When HfP2 in Pnma is calculated with r2SCAN, the average on-site force constant of Hf is 219 N/m and the average on-site force constant of P is 156 N/m.